Formula, System, Method, Remark, Result
"Br-covered W(110) at a coverage of 4.7 Br atoms/nm², starting from the clean surface", "reaction Br(g) → Br(surface), 0.85 nm² cell", r²SCAN+rVV10, this method missed its lab check, mean ΔE_rxn from zero up to this coverage -4.05 eV
"fluorinated ZrO2(-111) (monoclinic, rearranged, with F) + 6.0 adsorbed HF per nm²", "reaction HF(g) → HF(surface, split or whole), 1.33 nm² cell", rev-vdW-DF2//r²SCAN+rVV10, "not checked against measurements; a rebuilt layer, which a real surface needn't reach", mean reaction energy between 4.5 nm⁻² and this coverage -0.99 eV
Ge(110):H (one H per top Ge atom) after 8.8 nm⁻² of the H is displaced by Br, "reaction H(surface) + HBr(g) → Br(surface) + H2(g), 1.36 nm² cell", r²SCAN+rVV10, "this method missed its lab check on metals; a rebuilt layer, which a real surface needn't reach", mean ΔE_rxn from zero up to this coverage -0.63 eV; mean reaction energy between 6.6 nm⁻² and this coverage -0.34 eV
"diamond(100)-(2×1) with each dimer atom capped by one H, plus 4.0 nm⁻² adsorbed HCl", "reaction HCl(g) → HCl(surface, split or whole), 1.01 nm² cell", r²SCAN+rVV10, "this method missed its lab check on metals; a rebuilt layer, which a real surface needn't reach", mean ΔE_rxn from zero up to this coverage 0.02 eV; mean reaction energy between 3.0 nm⁻² and this coverage -0.27 eV
"Br-covered Mo(100) at a coverage of 15.2 Br atoms/nm², starting from the clean surface", "reaction HBr(g) → Br(surface) + 1/2 H2(g), 0.79 nm² cell", rev-vdW-DF2//r²SCAN+rVV10, "r2SCAN+rVV10 missed its lab check; a rebuilt layer, which a real surface needn't reach; r2SCAN+rVV10's magnetism here may be an artefact", mean ΔE_rxn from zero up to this coverage -1.33 eV
"Si(100)-(2×1), with one Br on each dimer atom, after replacing 5.1 Br per nm² by F", "reaction Br(surface) + HF(g) → F(surface) + HBr(g), 1.18 nm² cell", RPA@PBEsol//r²SCAN+rVV10, r2SCAN+rVV10 missed its lab check on metals, mean ΔE_rxn from zero up to this coverage -0.08 eV
"N-covered Rh(100) at a coverage of 13.9 N atoms/nm², starting from the clean surface", "reaction 1/2 N2(g) → N(surface), 1.15 nm² cell", r²SCAN+rVV10, "this method missed its lab check; a rebuilt layer, which a real surface needn't reach; its electronic state is in doubt; r2SCAN+rVV10's magnetism here may be an artefact", mean ΔE_rxn from zero up to this coverage 0.04 eV; mean reaction energy between 10.5 nm⁻² and this coverage 0.73 eV
"H-passivated 4H-SiC(0001), one H per surface Si, after H→Br exchange of 1.0 atoms per nm²", "reaction H(surface) + HBr(g) → Br(surface) + H2(g), 0.98 nm² cell", RPA@PBEsol//r²SCAN+rVV10, r2SCAN+rVV10 missed its lab check on metals; on the hexagonally stacked one of this polytype's two terraces, mean ΔE_rxn from zero up to this coverage -0.93 eV